{"formula": "Ca2Co2AlC", "sg": "No. 71", "xc": "DFT-r2SCAN", "E_f [eV per atom]": -0.16}